Computed values

Formula & Symmetry & Method & Remark & Result \\
\hline
LaMnGeO$_5$ & P$\bar{1}$ & r2SCAN+U & - & electron effective mass 3.00 electron masses \\
La$_2$Pd$_3$Ga$_4$Ge & P$\bar{4}$m2 & DFT (r2SCAN) & - & states at the Fermi level per eV per atom of its element (La 5d) 0.88; states at the Fermi level per eV per atom of its element (La 4f) 0.092; states at the Fermi level per eV per atom of its element (Pd 4d) 0.22; states at the Fermi level per eV per atom of its element (Ga 4s) 0.060; states at the Fermi level per eV per atom of its element (Ga 4p) 0.51; states at the Fermi level per eV per atom of its element (Ge 4s) 0.054 \\
LaC$_6$N$_9$ & Cmcm & r2SCAN with spin–orbit coupling & - & valence spin splitting 0.00 meV; valence spin splitting coefficient α 0.00 eV Å; conduction spin splitting 0.00 meV; conduction spin splitting coefficient α 0.00 eV Å \\
Rb$_3$CaMg$_2$Br$_9$ & P$\bar{3}$m1 & r2SCAN+rVV10 shifted to the HSE06 gap & - & refractive index at long wavelengths 1.76; electronic permittivity 3.10; refractive index at 589 nm 1.79; birefringence at long wavelengths 0.001; birefringence at 589 nm 0.001; Abbe number 34 \\
Pd$_3$Ag$_7$ & C2/m & DFT (r2SCAN) & - & states at the Fermi level per eV per atom of its element (Pd 4d) 0.20; states at the Fermi level per eV per atom of its element (Ag 4d) 0.046 \\
Ca$_2$InSn$_3$ & Cmmm & DFT (r2SCAN) & - & electrons per atom (filled shells, In 5s) 1.5; band centre from the Fermi level (filled shells, In 5s) -4.84 eV; electrons per atom (filled shells, In 5p) 2.0; band centre from the Fermi level (filled shells, In 5p) -3.22 eV; electrons per atom (filled shells, Sn 5s) 1.6; band centre from the Fermi level (filled shells, Sn 5s) -6.97 eV \\
Ti$_5$Co$_7$ & P$\bar{3}$m1 & DFT (r2SCAN) & metallic, and in good metals electrons carry most of the heat & bulk over shear modulus 3.25; longitudinal sound speed 5.72 km/s; transverse sound speed 2.67 km/s; mean sound speed 3.01 km/s; Debye temperature 382 K; minimum lattice thermal conductivity 1.1 W/(m K) \\
Co2(AsO4)(OH) & Pnnm & r2SCAN+U & - & largest spin moment within a sphere 2.62 μB; mean spin splitting in the top 1 eV of filled states 0.007 eV; mean spin splitting in the bottom 1 eV of empty states 0.007 eV \\
Ag$_2$CoBr$_4$ & I$\bar{4}$2m & r2SCAN+U+rVV10 & - & computed band gap 2.38 eV \\
LiVO$_2$ & C2/m & r2SCAN+U & - & hole mass (at 11° from a) 1.4 m_e; hole mass (along b) 4.2 m_e; hole mass (at 11° from the normal to the ab plane) 7.8 m_e \\
Zr$_8$C$_5$N$_3$ & R$\bar{3}$m & DFT (r2SCAN) & - & states at the Fermi level 0.23 per eV per atom \\
Y$_6$RhSb$_2$ & P$\bar{6}$2m & r2SCAN+rVV10 & - & states at Fermi level with spin-orbit coupling 0.49 per eV per atom \\